Calculated properties

When TiFeCoSi (space group No. 131) is calculated with PBEsol+DMFT, the calculated band gap is 0.0 eV. When BaCa₂MgSi₂O₈ (space group No. 164) is calculated with DFT (r2SCAN), the calculated band gap is 5.7 eV. We ran HSEsol on PtCd2Ag2 (space group Cm) and found that its calculated band gap is 0.0 eV. When TiInBr₆ (space group No. 148) is calculated with WC, the calculated band gap is 0.0 eV. We ran DFT (LDA) on CoAuCuBi₃ (space group No. 164) and found that its calculated band gap is 0.0 eV. We ran mBJ on PbNbNO₂ (space group No. 123) and found that its calculated band gap is 0.4 eV. We ran B1WC on Sr₂CaNAs (space group No. 123) and found that its calculated band gap is 1.0 eV. When ScGaN₂ (space group No. 164) (on the lattice of InGaN2) is calculated with DFT-PBEsol, the calculated band gap is 0.4 eV. When CsKNa₂Zn₄P₄ (space group No. 107) is calculated with M06-SX, the calculated band gap is 1.1 eV. We ran hybrid DFT (HSE06) on Cs₂SnH₅F (space group No. 107) and found that its calculated band gap is 3.2 eV. We ran DFT (LDA) on In₂GaAlSb₄ (space group No. 38) (+1% biaxial strain in the (001) plane) and found that its calculated band gap is 0.0 eV. We ran hybrid DFT (HSE06) on Sc₂LiAgS₄ (space group No. 46) (on the lattice of Sc2LiAgSe4) and found that its calculated band gap is 2.1 eV.